DFT results

## Au4In7Sn (space group P-43m)
AM05 results
enthalpy of formation: -0.24 eV per atom

## intermetallic Re₃Sn (space group Pm3̄n, cubic)
PET-OMAD-S (machine-learned potential) results
enthalpy of formation: 0.62 eV per atom

## B₅N₂P₂As (space group I4̄m2, tetragonal)
r2SCAN meta-GGA results
enthalpy of formation: -0.19 eV per atom

## intermetallic ScAg₂Zn₃ (space group P6/mmm, hexagonal)
PET-MAD-S 1.6 (machine-learned potential) results
enthalpy of formation: -0.20 eV per atom

## intermetallic RuNiIr (space group I4mm, tetragonal)
r2SCAN+rVV10 results
enthalpy of formation: 0.08 eV per atom

## intermetallic Ti₅Rh₄Al (space group P4/mmm, tetragonal)
r2SCAN meta-GGA results
enthalpy of formation: -0.70 eV per atom

## Ag3CuCl4 (space group I-42m)
AM05 results
remark: doubtful: it includes the strain energy of another functional's geometry
enthalpy of formation: -0.33 eV per atom

## BaCd₂CuO₄ (barium cadmium copper oxide) (space group Amm2, orthorhombic)
DFT (PBEsol) results
enthalpy of formation: -1.16 eV per atom

## intermetallic BaAg₂Ga₃ (space group P6/mmm, hexagonal)
DFT-LDA results
enthalpy of formation: -0.33 eV per atom

## LiAlSe2O8 (space group C2/m)
SevenNet-0 (machine-learned potential) results
enthalpy of formation: -1.35 eV per atom

## BaK2HfSe3S (space group P1)
r2SCAN meta-GGA results
enthalpy of formation: -1.76 eV per atom

## VNi₂Si₂ (vanadium nickel silicide) (space group I4/mmm, tetragonal)
optB86b-vdW results
enthalpy of formation: -0.38 eV per atom

## intermetallic Li₂Zn₃Al (space group R3̄m, rhombohedral)
HSE06 hybrid DFT results
enthalpy of formation: -0.14 eV per atom

## Cs2NaLiZn2Se4 (space group C222)
r2SCAN+SOC results
enthalpy of formation: -1.20 eV per atom

## Ti2NbAl5 (space group Pmmm)
HSE06 hybrid DFT results
enthalpy of formation: -0.46 eV per atom

## CuScCl₄ (copper scandium chloride) (space group I4̄, tetragonal)
DFT-LDA results
enthalpy of formation: -1.65 eV per atom

## Ag3In (space group P63/mmc)
r2SCAN meta-GGA results
enthalpy of formation: -0.05 eV per atom

## InAl₂Sb₃ (indium aluminum antimonide) (space group Imm2, orthorhombic)
AM05 results
remark: doubtful: it includes the strain energy of another functional's geometry
enthalpy of formation: -0.09 eV per atom

## intermetallic AgPdSn (space group Imm2, orthorhombic)
HSE06 hybrid DFT results
remark: doubtful: it includes the strain energy of another functional's geometry
enthalpy of formation: -0.33 eV per atom

## Rb₄SSe (space group R3̄m, rhombohedral)
DFT (PBEsol) results
enthalpy of formation: -1.04 eV per atom

## intermetallic Cr₃W₅ (space group Im3̄m, cubic)
r2SCAN meta-GGA results
enthalpy of formation: 0.15 eV per atom

## intermetallic Zr₃Nb₃Ir₂ (space group R32, rhombohedral)
OFR2 results
remark: doubtful: it includes the strain energy of another functional's geometry
enthalpy of formation: -0.44 eV per atom

## Zr3TiS8 (space group R-3m)
WC results
enthalpy of formation: -1.63 eV per atom

## RhNi2Al3 (space group P-3m1)
r2SCAN+rVV10 results
enthalpy of formation: -0.79 eV per atom

## KLu₂NbO₆ (potassium lutetium niobium oxide) (space group C2/m, monoclinic)
BEEF-vdW results
enthalpy of formation: -3.06 eV per atom

## LaPdAs (space group Cmcm)
r2SCAN meta-GGA results
enthalpy of formation: -1.41 eV per atom

## In₅B₂AsSb₆ (space group R3m, rhombohedral)
HSE06 hybrid DFT results
enthalpy of formation: 0.13 eV per atom

## intermetallic SrMgCu₂Zn₂ (space group P3̄m1, trigonal)
PET-OMat-S (machine-learned potential) results
enthalpy of formation: -0.19 eV per atom

## intermetallic ZrPtZn (space group Cmcm, orthorhombic)
rMS-RPBEl results
enthalpy of formation: -0.88 eV per atom

## WMoO4 (space group Imm2)
DFT (PBEsol) results
enthalpy of formation: -1.61 eV per atom

## intermetallic TiPtNiZn (space group I4̄m2, tetragonal)
vdW-DF results
enthalpy of formation: -0.65 eV per atom

## Y₂ScInN₄ (yttrium scandium indium nitride) (space group Cmmm, orthorhombic)
r2SCAN meta-GGA results
enthalpy of formation: -1.50 eV per atom